When the product complex of the gas-phase protolysis NiCp(NO) + CH3OH → Ni(CH3O)(NO) + CpH (S = 0) is calculated with ωB97M-V//ωB97X-D3(BJ) (remark: not checked against measurements; spin-contaminated), the H − H(separated reactants) at 298 K is 81.0 kJ mol⁻¹.